DFT results

At the r2SCAN+rVV10 level, Sc_ad on free-standing ML 2H-WSe2 (remark: the same atoms are lower as another defect; not checked against measurements) shows a binding energy of the free neutral atom to the sheet (positive if bound) of 1.59 eV. According to hybrid DFT (HSE06), an intralayer Ni interstitial in free-standing monolayer GaSe (remark: not checked against measurements) has a binding energy of the free neutral atom to the sheet (positive if bound) of 2.62 eV. According to r2SCAN+rVV10, a single tin atom adsorbed on a suspended GaS monolayer (remark: not checked against measurements) has a binding energy of the free neutral atom to the sheet (positive if bound) of 0.82 eV. At the r2SCAN+rVV10 level, Hf interstitial inside the layer of free-standing monolayer 1T-HfSe2 (remark: depends on the cell's size; the same atoms are lower as another defect; not checked against measurements) shows a binding energy of the free neutral atom to the sheet (positive if bound) of 4.44 eV.